First-principles data

When Zn3CdS2Se2 (Pmm2) is calculated with HLE17, the hole mass (harmonic mean over directions) is 0.509 m_e.
We ran rVV10 on Sn2VHfS8 (P3m1) (AFM stacking of FM (10-10) layers) and found that its volume is 22 Å³/atom.